According to SevenNet-0 (machine-learned potential), Ca₂V₂Ni₁₁Pd [I4/mmm] has a compression modulus of 132 GPa.
At the DFT (PBEsol) level, Ba₂Ag₄InSi₃ [P-4m2] shows a compression modulus of 70 GPa.
According to DFT (LDA), SiH₄ [I-43m] has a compression modulus of 9 GPa. Experimentally, SiH4 (phase not stated) has a bulk modulus of 7.8 GPa.
At the DFT (PBEsol) level, Cr₁₃CoIr₂ [P4/mmm] (in the unit cell of Fe₁₃CoIr₂) (remark: doubtful) shows a compression modulus of 254 GPa.
At the MACE-MPA-0 (machine-learned potential) level, Ni5Co2Ag4 [Cm] shows a compression modulus of 130 GPa.
At the MACE-MPA-0 (machine-learned potential) level, Cs4TiVF10 [C2/m] shows a compression modulus of 26 GPa.
At the DFT (r2SCAN) level, rock-salt SnSb shows a compression modulus of 58 GPa.
According to PET-OMat-S (machine-learned potential), PdAgZnIn [F-43m] has a compression modulus of 99 GPa.
According to DFT (r2SCAN), MnAu₅ [Cmmm] has a compression modulus of 142 GPa.
According to PET-MAD-S 1.6 (machine-learned potential), CsSnH [P2₁/m] has a compression modulus of 12 GPa.
At the PET-OMat-S (machine-learned potential) level, TiSn2 [Fddd] (on the lattice of MoSn2) shows a compression modulus of 88 GPa.
At the DFT (PBEsol) level, RuFeCoGa [P-42m] shows a compression modulus of 226 GPa.
According to DFT (r2SCAN), Ba2AuO2I [R-3m] has a compression modulus of 42 GPa.
At the WC level, LiHfCoGe [F-43m] shows a compression modulus of 148 GPa.
According to EAM (force field), Ti2Co3Ag2 [R3m] has a compression modulus of 138 GPa.
At the DFT (PBEsol) level, Mn₄C₂PSe [P-6m2] shows a compression modulus of 198 GPa.
At the SevenNet-0 (machine-learned potential) level, Ca₄Mn₃Zn [Pmm2] (remark: doubtful: it relaxed to a cell whose proportions differ from the given one's by over 8%) shows a compression modulus of 21 GPa.
According to EAM (force field), Cu5Al3 [P3m1] has a compression modulus of 80 GPa.
According to MACE-MPA-0 (machine-learned potential), Li₅AgCu [Imm2] has a compression modulus of 26 GPa.
At the PET-MAD-S 1.6 (machine-learned potential) level, Ag3GeS4 [Pmn21] shows a compression modulus of 49 GPa.
At the DFT (r2SCAN) level, ordered Hg₀.₂₅Cd₀.₇₅Se₀.₅Te₀.₅ [P3m1] shows a compression modulus of 45 GPa.
At the PET-OMat-S (machine-learned potential) level, V4W [R-3m] shows a compression modulus of 189 GPa.
According to DFT (PBEsol), Nb₃Mo₃SnGe [R3] has a compression modulus of 215 GPa.
At the PET-OMAD-S (machine-learned potential) level, Zr3Ti3C2N4 [Pmm2] shows a compression modulus of 241 GPa.
At the DFT (PBEsol) level, ordered Cd₀.₇₅Zn₀.₂₅Se₀.₂₅Te₀.₇₅ [P3m1] shows a compression modulus of 45 GPa.
At the DFT (PBEsol) level, BaMgSbH [P4/nmm] shows a compression modulus of 35 GPa.
According to SevenNet-0 (machine-learned potential), Co₅Ni₃Pd₂ [Amm2] has a compression modulus of 199 GPa.
At the DFT (PBEsol) level, Nb₂TaMo [Fm-3m] shows a compression modulus of 213 GPa.
According to DFT (PBEsol), ordered Hf₀.₅Zr₀.₅IrCoTl [P-4m2] has a compression modulus of 185 GPa.
According to DFT (PBEsol), Cs₅AuO₂Se [P4/mmm] has a compression modulus of 22 GPa.
According to SevenNet-l3i5 (machine-learned potential), Ti₆InSn [Pm-3] has a compression modulus of 118 GPa.
According to PET-OMat-S (machine-learned potential), AlAg3Cu4 [Pmm2] has a compression modulus of 113 GPa.